DFT results

crystal	method	remark	result
the reaction CH3C(C)C(CH2)O* + O* → CH3C(C)C(CH)O* + OH* on Ru(0001)	harmonic transition-state theory on optB88-vdW//rev-vdW-DF2	the same calculation in rev-vdW-DF2 missed its lab check on barriers	log10 of the forward rate constant in s⁻¹ (200 °C, per site at unit coverages) -6.1; log10 of the forward rate constant in s⁻¹ (300 °C, per site at unit coverages) -2.7; log10 of the forward rate constant in s⁻¹ (400 °C, per site at unit coverages) -0.3; log10 of the backward rate constant in s⁻¹ (300 °C, per site at unit coverages) 2.9
surface reaction Al(CH<sub>3</sub>)<sub>2</sub>* + CuI* ⟶ Al(CH<sub>3</sub>)<sub>2</sub>I* + Cu* on the Al-terminated (001) slab of θ-phase CuAl<sub>2</sub>	harmonic transition-state theory on optB88-vdW//rev-vdW-DF2	the same calculation in rev-vdW-DF2 missed its lab check on barriers	log10 of the forward rate constant in s⁻¹ (200 °C, per site at unit coverages) 5.6; log10 of the forward rate constant in s⁻¹ (300 °C, per site at unit coverages) 6.8; log10 of the forward rate constant in s⁻¹ (400 °C, per site at unit coverages) 7.6